Crystal	Case	Functional	Remark	Energy of mixing from GeSSe and GeTeSe as such sheets [meV/atom]
Ge$_{4}$Te$_{3}$SSe$_{4}$	2D sheet	SevenNet-l3i5 (machine-learned potential)	doubtful: the cell and its end members may not have kept one structure	-5.183